LaZnGa₃ intermetallic (I4̄m2, No. 119) by r²SCAN => mean density of states in a window of roughly ±0.2 eV centred on EF 0.248 states/eV per atom
Ge2Bi2S2Te3 (R3m) by rev-vdW-DF2 => average volume per atom 29 Å^3/atom
Zn₃Pb₂S₂Se₃ (Imm2, No. 44) by r²SCAN => average volume per atom 27 Å^3/atom
Ga₄GeO₄ (Cmc2₁, No. 36) by r2SCAN0 => computed band gap Eg 3.8 eV
Pb₃GeO₅ (P4̄3m, No. 215) by rSCAN => E_form -1.3 eV per atom
KSnP (P63mc) by LDA => Debye temperature from elastic constants 267.5 K
LiTaPtZn intermetallic (F4̄3m, No. 216) by LAK => directionally averaged hole effective mass (harmonic mean) 0.396 m0
Li₄CaBi₂ intermetallic (R3̄m, No. 166) by PET-MAD-S 1.6 (machine-learned potential) (remark: without LO-TO splitting) => maximum zone-center phonon frequency (no LO-TO splitting) 371 cm^-1
In₄Sb₃PS₄ (Cm, No. 8) by PET-OMAD-S (machine-learned potential) => lowest zone-centre optic mode frequency (negative when imaginary) 47.56 cm^-1
anti-K2NiF4-type K₄OBr₂, under uniaxial strain of +2% in the [110] direction by GLLB-SC => computed Eg (direct) 4.394 eV
niobium zirconium tungsten carbide (NbZrW₂C₄) (P1̄, No. 2) by SCAN+rVV10 => mean density of states in a window of roughly ±0.4 eV centred on EF 0.355 states/eV per atom
CoPd₇ intermetallic (I4/mmm, No. 139) by PBEsol+DMFT => computed band gap Eg 0.0 eV